Computed values

Crystal; Method; Remark; Energy barrier for migration of the pair formed by Cu on an Au site and an Au vacancy [eV]
lattice diffusion of Cu in fcc Au; GGA-PBEsol; the same calculation in r2SCAN missed its lab check; 0.64